DFT results

[r2SCAN meta-GGA] Y5ThN4 (C2/m): formation energy from the elements = -1.45 eV per atom